First-principles data

tetragonal Fe$_{5}$Co$_{4}$Pt (P4/mmm, no. 123), uniaxial [001] strain of +2.4% / LDA / magnetization M 2.05 μB/atom
tetragonal Sr$_{4}$PbO$_{5}$ (I4/mmm, no. 139) / r²SCAN / ΔH$_{f}$ -2.64 eV atom⁻¹
tetragonal PtInGa (P4/nmm, no. 129) / PET-OMat-S (machine-learned potential) / VRH shear modulus G 22.97 GPa / Young's modulus (Voigt–Reuss–Hill average) 63.42 GPa / C11 130.6 GPa / C12 69.41 GPa / C13 71.81 GPa / C33 110.6 GPa
rhombohedral MgIn$_{2}$SiO$_{6}$ (R$\bar{3}$, no. 148) / TASK / hole effective mass m$_{h}$* harmonically averaged over directions 2.162 m0
monoclinic Ag$_{2}$ZnSiS$_{2}$Te$_{2}$ (C2, no. 5) / HSE06 / mass density 5.118 g/cm^3 / average distance from each atom to its closest neighbor 2.393 Å / unit cell dimension a 8.049 Å / lattice constant b 12.49 Å / c 8.116 Å / lattice angle β of the conventional cell 90.49 °
tetragonal In$_{3}$P$_{2}$As (I4/mmm, no. 139) / PET-OMat-S (machine-learned potential) / cell volume per atom 22.0 A^3/atom
Ga2CrTeO8 (Cmmm) / SOGGA11 / near-Fermi-level density of states (DOS, window half-width ≈ 0.4 eV) 0.181 states/eV per atom / degree of spin polarisation around E$_{F}$ 97.53 % / largest local spin magnetic moment μ$_{spin}$ 1.983 μ_B
tetragonal ScPtNS (P4/mmm, no. 123) / PBEsol / ΔH$_{f}$ -0.70 eV atom⁻¹